DFT results

transition-state theory on ωB97M-V//r2SCAN+rVV10 predicts that the reaction HBpin → B(pin)* + H* (HBpin = pinacolborane) on amorphous Al2O3 with 7.2×10¹⁴ OH/cm² (1.11 nm² surface unit cell, gas-phase pressure of 10 Pa) (remark: r2SCAN+rVV10 missed its lab check on sticking probabilities; includes a surface proton's move; one patch of a glass that a learned potential made; the product can fall back, so it assumes a further step that takes 1 s; the product is barely a minimum; the slab has a lower form; with estimated vibrations) has a log10 of the site-normalized net reaction rate in s⁻¹ at 150 °C, with competing channels neglected of -8.9, a log10 of the site-normalized net reaction rate in s⁻¹ at 250 °C, with competing channels neglected of -9.1, a log10 of the site-normalized net reaction rate in s⁻¹ at 350 °C, with competing channels neglected of -10.0 and a log10 of the site-normalized net reaction rate in s⁻¹ at 450 °C, with competing channels neglected of -10.7.